Computed values

Q: What does r²SCAN give for Y4Pd15Sb (space group P4/mmm)?
A: The 4d orbital population per Y atom (occupied states) is 2.0, the mean energy of the filled yttrium 4d states measured from the Fermi level is -2.79 eV, the 4d orbital population per Pd atom (occupied states) is 9.4, the mean energy of the filled palladium 4d states measured from the Fermi level is -2.67 eV, the 5s orbital population per Sb atom (occupied states) is 1.6 and the mean energy of the filled antimony 5s states measured from the Fermi level is -9.90 eV.

Task: estimate the r²SCAN result for CaYCu2 (space group Amm2).
Answer: 4d orbital population per Y atom (occupied states) 2.2, mean energy of the filled yttrium 4d states measured from the Fermi level -1.82 eV, 3d orbital population per Cu atom (occupied states) 9.8 and mean energy of the filled copper 3d states measured from the Fermi level -3.25 eV

Task: estimate the r²SCAN+rVV10 result for Rb2HgSnBr6 (space group R-3).
Answer: 5p orbital population per Sn atom (occupied states) 1.5, 4p orbital population per Br atom (occupied states) 5.6 and centroid of the occupied Br 4p PDOS (E_VBM = 0) -2.59 eV

Task: estimate the r²SCAN result for ThCu4Al8 (space group I4/mmm).
Answer: 6d orbital population per Th atom (occupied states) 3.4, mean energy of the filled thorium 6d states measured from the Fermi level -3.14 eV, 5f orbital population per Th atom (occupied states) 0.6, mean energy of the filled thorium 5f states measured from the Fermi level -1.68 eV, 3d orbital population per Cu atom (occupied states) 9.7 and mean energy of the filled copper 3d states measured from the Fermi level -4.27 eV

Q: What does r²SCAN give for PdPtZn3 (space group Cmcm)?
A: The 4d orbital population per Pd atom (occupied states) is 9.6, the mean energy of the filled palladium 4d states measured from the Fermi level is -3.27 eV, the 5d orbital population per Pt atom (occupied states) is 9.4, the mean energy of the filled platinum 5d states measured from the Fermi level is -3.45 eV, the 3d orbital population per Zn atom (occupied states) is 10 and the mean energy of the filled zinc 3d states measured from the Fermi level is -7.59 eV.

Q: What does r²SCAN+U+rVV10 give for NH4NiPO4·6H2O (space group Pmn21)?
A: The 2p orbital population per N atom (occupied states) is 4.2, the centroid of the occupied N 2p PDOS (E_VBM = 0) is -7.14 eV, the 1s orbital population per H atom (occupied states) is 0.4, the centroid of the occupied H 1s PDOS (E_VBM = 0) is -7.09 eV, the 3d orbital population per Ni atom (occupied states) is 8.2 and the centroid of the occupied Ni 3d PDOS (E_VBM = 0) is -1.93 eV.

Q: What does r²SCAN give for La2NiSiN (space group P21/m)?
A: The 3p orbital population per Si atom (occupied states) is 3.1, the mean energy of the filled silicon 3p states measured from the Fermi level is -1.79 eV, the 2p orbital population per N atom (occupied states) is 4.0 and the mean energy of the filled nitrogen 2p states measured from the Fermi level is -3.19 eV.

Task: estimate the r²SCAN result for YNi5Al (space group Pnma).
Answer: 4d orbital population per Y atom (occupied states) 2.4, mean energy of the filled yttrium 4d states measured from the Fermi level -2.88 eV, 3d orbital population per Ni atom (occupied states) 8.9, mean energy of the filled nickel 3d states measured from the Fermi level -1.96 eV, 3p orbital population per Al atom (occupied states) 2.4 and mean energy of the filled aluminum 3p states measured from the Fermi level -3.49 eV

Task: estimate the r²SCAN result for ScPt4In3 (space group I4/mmm).
Answer: 3d orbital population per Sc atom (occupied states) 1.8, mean energy of the filled scandium 3d states measured from the Fermi level -3.06 eV, 5d orbital population per Pt atom (occupied states) 9.1, mean energy of the filled platinum 5d states measured from the Fermi level -3.46 eV, 5s orbital population per In atom (occupied states) 1.0 and mean energy of the filled indium 5s states measured from the Fermi level -6.99 eV

Q: What does r²SCAN+rVV10 give for K2UOS3 (space group Immm)?
A: The 3p orbital population per K atom (occupied states) is 6.0, the centroid of the occupied K 3p PDOS (E_VBM = 0) is -12.73 eV, the 6d orbital population per U atom (occupied states) is 2.5, the centroid of the occupied U 6d PDOS (E_VBM = 0) is -4.16 eV, the 5f orbital population per U atom (occupied states) is 2.7 and the centroid of the occupied U 5f PDOS (E_VBM = 0) is -1.78 eV.

Task: estimate the r²SCAN result for Sc6As2PTe3 (space group C2/m).
Answer: 3d orbital population per Sc atom (occupied states) 1.9, mean energy of the filled scandium 3d states measured from the Fermi level -2.91 eV, 4s orbital population per As atom (occupied states) 1.6, mean energy of the filled arsenic 4s states measured from the Fermi level -11.52 eV, 4p orbital population per As atom (occupied states) 4.1 and mean energy of the filled arsenic 4p states measured from the Fermi level -3.42 eV

Q: What does r²SCAN give for Ca2PdGa10 (space group I4/mmm)?
A: The 4d orbital population per Pd atom (occupied states) is 9.2, the mean energy of the filled palladium 4d states measured from the Fermi level is -4.06 eV, the 4s orbital population per Ga atom (occupied states) is 1.1, the mean energy of the filled gallium 4s states measured from the Fermi level is -6.78 eV, the 4p orbital population per Ga atom (occupied states) is 2.2 and the mean energy of the filled gallium 4p states measured from the Fermi level is -3.64 eV.

Q: What does r²SCAN give for LaNiCuSi2 (space group I-4m2)?
A: The 5d orbital population per La atom (occupied states) is 2.4, the mean energy of the filled lanthanum 5d states measured from the Fermi level is -2.76 eV, the 4f orbital population per La atom (occupied states) is 0.2, the mean energy of the filled lanthanum 4f states measured from the Fermi level is -2.12 eV, the 3d orbital population per Ni atom (occupied states) is 8.9 and the mean energy of the filled nickel 3d states measured from the Fermi level is -1.89 eV.

Task: estimate the r²SCAN result for TlH3F4 (space group R-3c).
Answer: 6s orbital population per Tl atom (occupied states) 1.9, centroid of the occupied Tl 6s PDOS (E_VBM = 0) -1.52 eV, 6p orbital population per Tl atom (occupied states) 0.3, centroid of the occupied Tl 6p PDOS (E_VBM = 0) -3.48 eV, 1s orbital population per H atom (occupied states) 0.3 and centroid of the occupied H 1s PDOS (E_VBM = 0) -6.73 eV

Task: estimate the r²SCAN result for Ti2Fe5AlB2 (space group P4/mbm).
Answer: 3d orbital population per Ti atom (occupied states) 2.9, mean energy of the filled titanium 3d states measured from the Fermi level -2.31 eV, 3d orbital population per Fe atom (occupied states) 6.9, mean energy of the filled iron 3d states measured from the Fermi level -2.32 eV, 3p orbital population per Al atom (occupied states) 2.5 and mean energy of the filled aluminum 3p states measured from the Fermi level -3.59 eV

Q: What does r²SCAN give for Sc5O (space group C2/c)?
A: The 3d orbital population per Sc atom (occupied states) is 1.8, the mean energy of the filled scandium 3d states measured from the Fermi level is -0.87 eV, the 2p orbital population per O atom (occupied states) is 5.0 and the mean energy of the filled oxygen 2p states measured from the Fermi level is -6.56 eV.